crystal & space group & system & method & remark & result & measured \\
\hline
Ga$_{2}$Al$_{3}$N$_{5}$ & R3m & - & PET-OMat-S+D3(BJ) (machine-learned potential) & - & lowest q = 0 optical phonon frequency ν$_{opt}$ (minus sign if imaginary) 108.4 cm-1; directionally averaged lattice thermal conductivity κ$_{L}$ at 300 K 118.8 W/mK; lattice thermal conductivity perpendicular to the c axis at 300 K 148.7 W/mK; c-axis lattice thermal conductivity at 300 K 59.00 W/mK; average κ$_{L}$ at 300 K (isotopically pure) 128.1 W/mK & - \\
BeHgZn2S4 & #160 & +1.5% uniaxial strain parallel to [1-100] & DFT (PBEsol) & doubtful & ε(0) 11.4 & - \\
Ti$_{3}$Si & I4/mmm & with the lattice vectors of Ti$_{3}$Ge & DFT (PBEsol) & - & lowest q = 0 optical phonon frequency ν$_{opt}$ (minus sign if imaginary) 173.5 cm-1; phonon-induced electrical resistivity parallel to the basal plane at 300 K 45.53 micro-ohm cm; c-axis resistivity due to electron-phonon scattering at 300 K 64.85 micro-ohm cm; EPC constant λ 0.537; electronic MFP λ$_{e}$ (T = 300 K) 2.731 nm & - \\
HfScInAl & I4/mmm & - & r2SCAN meta-GGA & - & calculated VBM–CBM gap 0.00 eV & - \\
Al2In2AsBi3 & Pmm2 & - & DFT (PBEsol) & - & ΔE$_{f}$ 0.01 eV per atom & - \\
Cu$_{2}$TlBSe$_{4}$ & I$\bar{4}$ & - & SevenNet-0 (machine-learned potential) & - & polycrystalline transverse sound velocity 1.422 km s⁻¹; Debye temperature from elastic wave velocities 171.8 K & - \\
HfZr$_{2}$GeO$_{8}$ & Cmm2 & - & DFT (PBEsol) & - & ΔE$_{f}$ -2.98 eV per atom & - \\
AlP & P4$_{2}$/mnm & - & r2SCAN meta-GGA & - & lowest q = 0 optical phonon frequency ν$_{opt}$ (minus sign if imaginary) 53.56 cm-1; directionally averaged lattice thermal conductivity κ$_{L}$ at 300 K 54.99 W/mK; lattice thermal conductivity perpendicular to the c axis at 300 K 46.52 W/mK; c-axis lattice thermal conductivity at 300 K 71.94 W/mK; average κ$_{L}$ at 300 K (isotopically pure) 54.99 W/mK & AlP (cubic, F-43m): thermal conductivity 92 W/(m K); AlP (sphalerite, F-43m): thermal conductivity 92 W/(m K) (300 K); AlP (zincblende, F-43m): thermal conductivity 0.9 W/(cm K) \\